First-principles data

At the GFN1-xTB (tight binding) level, orthorhombic SnNbMo$_{2}$S$_{8}$ (Amm2) (uniaxially strained by -2.4% along [001]) shows an average DOS within approximately ±0.4 eV of the Fermi level of 0.550 states/eV per atom.

At the HISS level, pyrochlore SnPbO$_{3}$ (pressure: 2 GPa) shows an average DOS within approximately ±0.4 eV of the Fermi level of 0.299 states/eV per atom.

According to r2SCAN+SOC, monoclinic WNbV$_{10}$ (C2/m) (ordered C2/m structure) has an average DOS within approximately ±0.4 eV of the Fermi level of 1.449 states/eV per atom.

At the DFT (PBEsol) level, Cu2ZnO4 (Fd-3m) (remark: doubtful: the run may have ended in a false, metastable or unconverged electronic or spin state) shows an average DOS within approximately ±0.4 eV of the Fermi level of 0.988 states/eV per atom and a maximum site-projected spin moment of 0.000 Bohr magnetons.

At the DFT-LDA level, trigonal Al$_{3}$B$_{3}$N$_{4}$As$_{2}$ (P3m1) (-1.5% (0001) biaxial strain) shows an average DOS within approximately ±0.4 eV of the Fermi level of 0.098 states/eV per atom.

According to r2SCAN-L, monoclinic Co$_{2}$SnSeS$_{2}$ (C2/m) has an average DOS within approximately ±0.4 eV of the Fermi level of 0.575 states/eV per atom.

At the DFT (PBEsol) level, orthorhombic Co$_{4}$V$_{3}$Ge$_{4}$ (Immm) shows an average DOS within approximately ±0.4 eV of the Fermi level of 1.057 states/eV per atom.

At the OFR2 level, Hf3Ti2Se9Te (P3m1) (-1.5% uniaxial strain along [11-20]) (remark: doubtful: the average over energy may be far from the value at the Fermi level itself, and can even change the other way) shows an average DOS within approximately ±0.4 eV of the Fermi level of 0.230 states/eV per atom.

According to DFT (PBEsol), rhombohedral Au$_{6}$Ta$_{7}$ (R$\bar{3}$m) has an average DOS within approximately ±0.4 eV of the Fermi level of 0.806 states/eV per atom.

According to vdW-DF-cx, orthorhombic PtPdB (Fdd2) has an average DOS within approximately ±0.4 eV of the Fermi level of 0.269 states/eV per atom.

At the MS1 level, trigonal ordered HfS$_{0.5}$Se$_{1.25}$Te$_{0.25}$ (P3m1) shows an average DOS within approximately ±0.4 eV of the Fermi level of 0.172 states/eV per atom.

At the mBEEF level, cubic FeRhMnHf (F$\bar{4}$3m) shows an average DOS within approximately ±0.4 eV of the Fermi level of 0.823 states/eV per atom, a spin polarisation near the Fermi level of -5.79 % and a maximum site-projected spin moment of 3.716 Bohr magnetons.

At the r2SCAN+rVV10 level, monoclinic MoZrTi$_{2}$S$_{8}$ (P2/m) (uniaxially strained by -2.25% along [100]) shows an average DOS within approximately ±0.4 eV of the Fermi level of 0.301 states/eV per atom, a spin polarisation near the Fermi level of 30.69 % and a maximum site-projected spin moment of 1.299 Bohr magnetons.

At the PBEsol+SOC level, monoclinic Ir$_{4}$Fe (C2/m) shows an average DOS within approximately ±0.4 eV of the Fermi level of 0.979 states/eV per atom, a maximum site-projected spin moment of 2.317 Bohr magnetons and a largest absolute orbital contribution to an atom's magnetic moment of 0.095 Bohr magnetons.

At the SG4 level, tetragonal Sn$_{4}$AgPd$_{15}$ (P4/mmm) shows an average DOS within approximately ±0.4 eV of the Fermi level of 0.644 states/eV per atom.

At the r2SCAN+SOC level, orthorhombic Sn$_{3}$Al$_{3}$Rh$_{4}$Ir$_{2}$ (Pmmm) shows an average DOS within approximately ±0.4 eV of the Fermi level of 0.376 states/eV per atom.

According to rev-vdW-DF2, triclinic Au$_{2}$SnH$_{8}$ (P$\bar{1}$) (uniaxial [100] strain of +1.6%, laterally clamped) (remark: doubtful: the average over energy may be far from the value at the Fermi level itself, and can even change the other way) has an average DOS within approximately ±0.4 eV of the Fermi level of 0.057 states/eV per atom.

At the DFT (PBEsol) level, tetragonal Tl$_{2}$Ba$_{3}$O$_{6}$ (I4/mmm) shows an average DOS within approximately ±0.4 eV of the Fermi level of 0.079 states/eV per atom.

According to r2SCAN meta-GGA, orthorhombic ordered CoNiSn$_{0.5}$Ge$_{0.5}$ (Pmc2$_{1}$) has an average DOS within approximately ±0.4 eV of the Fermi level of 0.481 states/eV per atom, a spin polarisation near the Fermi level of -21.79 % and a maximum site-projected spin moment of 1.365 Bohr magnetons.

According to HSE03, monoclinic ordered Rh$_{3}$Al$_{2.5}$Ga$_{1.5}$ (Pm) has an average DOS within approximately ±0.4 eV of the Fermi level of 0.374 states/eV per atom.

At the HSE12s level, CoNiAlSi2 (P2/c) shows an average DOS within approximately ±0.4 eV of the Fermi level of 0.160 states/eV per atom.

At the r2SCAN+rVV10 level, TiMo3V2N6 (P3m1) shows an average DOS within approximately ±0.4 eV of the Fermi level of 0.460 states/eV per atom.

At the AM05+SOC level, orthorhombic WUB$_{4}$ (Cmmm) shows an average DOS within approximately ±0.4 eV of the Fermi level of 0.801 states/eV per atom and a largest absolute orbital contribution to an atom's magnetic moment of 0.100 Bohr magnetons.

According to HSE06 hybrid DFT, trigonal Al$_{3}$B$_{3}$Sb$_{4}$As$_{2}$ (P3m1) (-2.4% (0001) biaxial strain) has an average DOS within approximately ±0.4 eV of the Fermi level of 0.103 states/eV per atom, a strain energy of 13.42 meV/atom and a half-trace of the in-plane stress tensor (compression negative) of -4.178 GPa.

At the MS2 level, tetragonal GaPt$_{2}$Cr (P4/mmm) shows an average DOS within approximately ±0.4 eV of the Fermi level of 0.352 states/eV per atom and a maximum site-projected spin moment of 3.407 Bohr magnetons.

At the rev-vdW-DF2 level, triclinic NbSe$_{3}$ (P$\bar{1}$) (using the NbS$_{3}$ cell parameters) (remark: doubtful) shows an average DOS within approximately ±0.4 eV of the Fermi level of 0.278 states/eV per atom.

At the DFT (PBEsol) level, orthorhombic Ag$_{3}$GeS$_{4}$ (Pmn2$_{1}$) (uniaxially strained by -2% along [001]) shows an average DOS within approximately ±0.4 eV of the Fermi level of 0.575 states/eV per atom, a strain energy of 1.897 meV/atom and a tension-positive uniaxial stress of -1.321 GPa.

According to revTPSS, trigonal Pt$_{4}$ZrS$_{7}$Se$_{3}$ (P3m1) (+1.6% (0001) biaxial strain) has an average DOS within approximately ±0.4 eV of the Fermi level of 0.123 states/eV per atom.

At the r2SCAN meta-GGA level, orthorhombic TiMnAgS$_{4}$ (Imma) shows an average DOS within approximately ±0.4 eV of the Fermi level of 0.247 states/eV per atom and a maximum site-projected spin moment of 3.807 Bohr magnetons.

At the HSE06 hybrid DFT level, TaV2Mo3 (I4/mmm) shows an average DOS within approximately ±0.4 eV of the Fermi level of 0.646 states/eV per atom.

According to r2SCAN+rVV10, orthorhombic Ni$_{2}$Sc$_{7}$Te$_{2}$ (Imm2) has an average DOS within approximately ±0.4 eV of the Fermi level of 0.830 states/eV per atom.

At the optPBE-vdW level, sigma-AlTa$_{2}$ (P4$_{2}$/mnm) shows an average DOS within approximately ±0.4 eV of the Fermi level of 0.640 states/eV per atom.